Crystal; Space group; Case; Theory; Remark; Result
platinum silicide; P6₃mc, hexagonal; -; DFT (PBE); -; B0 102 GPa
ordered WS₁.₅Se₀.₅; -; two-dimensional structure; DFT-LDA; -; calculated minimum vertical band gap 1.822 eV
Mn₂FeSi; Fm3̄m, cubic; -; DFT (r2SCAN); "not the ground state; doubtful"; E_form -0.2 eV per atom
TiSn₂SiO₈; P3m1, trigonal; at 2 GPa; rigid-ion Morse (force field); -; V/N 24 Å^3/atom
ordered GaTe₀.₂₅Se₀.₇₅; P3̄m1, trigonal; +6.75% shear strain between [11-20] and [0001]; rev-vdW-DF2; -; "strain energy Es 2.536 meV/atom; tangential stress 0.384 GPa"
MnBC; P-6m2; -; DFT (PBEsol); -; magnetic moment 1.2 μ_B/atom
scandium tantalate; Cmmm, orthorhombic; -; DFT (PBEsol); doubtful; electron effective mass m* 0.83 m_e
TiZn₂; Fd3̄m, cubic; started as R32; DFT (PBE); doubtful: it includes the strain energy of another functional's geometry; energy per atom referenced to the P63/mmc structure -25.22 meV/atom